- Sc2ZrNiCu2Al3 (space group #38): DFT (LDA) D(E) averaged from about 0.4 eV below to about 0.4 eV above E_F 0.618 states/eV per atom
- Sc2FeS4 (space group #141), Co substituting for Fe, 1 in 4: DFT-r2SCAN (remark: doubtful: the average over energy may be far from the value at the Fermi level itself, and can even change the other way) D(E) averaged from about 0.4 eV below to about 0.4 eV above E_F 0.202 states/eV per atom, electron spin polarization in an energy window around E_F -97.28 %
- YbCoIn5 (space group #123), Sn substituting for In (12-fold site), 1 in 20: DFT-PBEsol (remark: doubtful: the average over energy may be far from the value at the Fermi level itself, and can even change the other way) D(E) averaged from about 0.4 eV below to about 0.4 eV above E_F 1.285 states/eV per atom
- Ti3Sn (space group #221), Mn substituting for Ti, 1 in 24: r2SCAN+rVV10 (remark: doubtful: the cells may be in different spin or electronic states, so their differences needn't come from the stated change) D(E) averaged from about 0.4 eV below to about 0.4 eV above E_F 1.013 states/eV per atom, electron spin polarization in an energy window around E_F 0.20 %, net spin magnetic moment per cell 2.229 Bohr magnetons